Computed values

Formula  Symmetry  Functional  CBM effective mass [mₑ]
rhombohedral Ba₂SrTa₂O₈  No. 166  DFT-PBEsol  0.42